DFT results

rSCAN gives RbMg4Sb3 (space group R-3m) a calculated largest eigenvalue gap in the neighborhood of the Fermi level of 0.934 eV and a calculated highest occupied to lowest unoccupied eigenvalue gap of 0.934 eV.
rVV10 predicts that a free-standing 2D crystal of monoclinic PdTa2Te6 (space group C2/m) (number of layers: 1) has a workfunction of 4.81 eV.
rMS-RPBEl gives tetragonal Ru4PdSi5 (space group P4/mmm) a near-Fermi-level density of states (DOS, window half-width ≈ 0.2 eV) of 0.185 states/eV per atom.
PBEsol gives Ga4Al2As5P (space group C222) an electron effective mass of 0.07 m₀.